crystal	case	functional	remark	ΔEB(O 1s, initial state) with respect to the pristine-film O average [eV]	initial-state O 1s core-level shift (CLS) from the same atom's binding energy in the pristine structure [eV]
non-crystalline Ga-Zn oxide of metal composition Ga:Zn = 5:1	O atom (bonded to 2 Ga and 1 Zn; 3.24 Å from the defect) at interstitial H (charge -1; as a hydroxyl; nearest metals Ga at 2.4 Å, Zn at 2.5 Å, Zn at 2.5 Å, Ga at 2.6 Å and Ga at 2.7 Å)	r2SCAN	not checked against measurements; a learned potential made the glass; metals trap two of the electrons; includes a lasting rearrangement of the glass; without the cell's charged background, about 0.2 eV higher per unit of positive charge; with the core hole its sign may differ	-0.26	0.20
amorphous In-Ga-Zn oxide (In:Ga:Zn = 1:4:1)	O atom (bonded to 1 In and 2 Ga; 2.91 Å from the defect) at an O vacancy holding one H (charge -1; as H on metal; the missing O was bonded to 1 In, 2 Ga and 1 Zn; nearest metals Zn at 2.1 Å, In at 2.2 Å, Ga at 2.2 Å, Ga at 2.8 Å and Zn at 3.1 Å)	r2SCAN	not checked against measurements; a learned potential made the glass; it may ionize in a larger cell; metals trap two of the electrons, and in HSE06 such forms are almost never as stable as charge +1; without the cell's charged background, about 0.2 eV higher per unit of positive charge; with the core hole its sign may differ	0.17	0.25
amorphous In-Ga oxide (In:Ga = 1:2)	O atom (bonded to 3 In and 1 Ga; 2.70 Å from the defect) at interstitial H (charge -1; as H on metal; nearest metals Ga at 1.7 Å, In at 1.9 Å, In at 2.4 Å, Ga at 2.9 Å and Ga at 3.4 Å)	r2SCAN	not checked against measurements; a learned potential made the glass; usually not the lowest form at this charge; without the cell's charged background, about 0.2 eV higher per unit of positive charge; with the core hole its sign may differ	-0.21	-0.05
amorphous indium gallium zinc oxide with an atomic ratio of In:Ga:Zn = 3:2:1	O atom (bonded to 1 In, 1 Ga and 1 Zn; 2.04 Å from the defect) at interstitial H (charge +1; as a hydroxyl; nearest metals Zn at 2.3 Å, Ga at 2.4 Å, In at 2.6 Å, Ga at 3.0 Å and In at 3.0 Å)	r2SCAN	not checked against measurements; a learned potential made the glass; without the cell's charged background, about 0.2 eV higher per unit of positive charge; with the core hole its sign may differ	-0.10	0.05
amorphous Ga-Zn oxide (Ga:Zn = 1:5)	O atom (bonded to 1 Ga and 3 Zn; 3.75 Å from the defect) at interstitial H (charge +1; as a hydroxyl; nearest metals Zn at 2.4 Å, Ga at 2.5 Å, Zn at 2.6 Å, Zn at 2.6 Å and Zn at 2.8 Å)	r2SCAN	not checked against measurements; a learned potential made the glass; includes a lasting rearrangement of the glass; without the cell's charged background, about 0.2 eV higher per unit of positive charge; with the core hole its sign may differ	0.30	0.16
non-crystalline In-Zn oxide of metal composition In:Zn = 1:5	O atom (bonded to 1 In and 3 Zn; 3.16 Å from the defect) at an O vacancy (charge +2; the missing O was bonded to 4 Zn; nearest metals Zn at 2.1 Å, Zn at 2.4 Å, Zn at 2.5 Å, Zn at 3.1 Å and Zn at 3.2 Å)	r2SCAN	not checked against measurements; a learned potential made the glass; includes a lasting rearrangement of the glass; without the cell's charged background, about 0.2 eV higher per unit of positive charge; with the core hole its sign may differ	0.09	-0.14